Calculated properties

orthorhombic iron tetraboride(001), film 6.0 angstroms in thickness
functional: r2SCAN meta-GGA
remark: doubtful
DOS within ~0.2 eV of E_F: 0.429 states/eV per atom

CdO₄Zn₃ [P3m1], point defect Vac(Cd)⁰, cell size N_atoms = 32
functional: DFT (PBE)
remark: doubtful: the moment doesn't fit the electron count, so bands are partly filled on this k-mesh
net magnetic moment of the simulation cell (spin only): 1.796 μ_B
highest spin moment of any atom: 0.346 μ_B